Computed values

[r²SCAN] monoclinic Cu₂ZrTe₂Se(201̄) surface (C2/m), outermost layer Se, subsurface Te, from the bulk band edges: ionization potential (IP) = 4.56 eV